DFT results

At the transition-state theory on r²SCAN+rVV10 (no better than guessing on published processes) level, the initial uptake of (1-ethyl-1,4-cyclohexadiene)(ethylbenzene)ruthenium after the inhibitor acetylacetone (enol) (100 Pa; a layer with a one-molecule gap in each cell wherever it stays) on bare TiN(100) versus amorphous Si3N4 with 4.3 NH2 and 4.3 NH per nm² (precursor at 10 Pa) (remark: this method missed its lab check on sticking probabilities; first steps on ideal surfaces, not a film's selectivity; one patch of a glass that a learned potential made; the limits are for a further step that takes 1 s or no time; the slab has a lower form; this approach missed its lab check on selectivity; uptake on Si3N4 is rough; uptake on TiN(100) is rough) shows a lower limit of log10(uptake rate on TiN(100) / uptake rate on Si$_{3}$N$_{4}$) at 150 °C of -9.2 and a log10(r_TiN(100)/r_Si$_{3}$N$_{4}$) upper bound (150 °C) of -6.9.